Calculated properties

HSE06 run on rutile SnO₂ (P4₂/mnm), magnesium at the tin position, charge +1, spin 3/2, about Cs symmetry, nucleus: Sn with 6 O at 2.02 to 2.20 Å, 2.2 Å from the atom with the most spin, mean of 2 alike (remark: a lower, rearranged state exists; the ground state is unsure; the isotropic part lacks core polarization) finished: isotropic ¹¹⁹Sn hyperfine coupling constant A_iso = 42.2 MHz, anisotropic ¹¹⁹Sn hyperfine coupling constant b (A∥ = a + 2b) = 1.89 MHz